DFT results

crystal, system, theory, remark, "core-level Al 2p3/2 binding energy (from the vacuum level of the adsorbate-free surface, calibrated to one measured line) [eV]"
bare α-Al2O3(0001), "surface Al atom (bonded to 3 O, and to S of the adsorbate; 0.3 Å above the adsorbate-free surface's top heavy atom) beside intact adsorbed H2S, coverage 0.73 per nm²", r2SCAN ΔSCF on r2SCAN+rVV10 geometries, "its lab check passed, but had no case like this; its calibration, in a metal, may not carry over; at best metastable, as a reacted form is lower", 78.59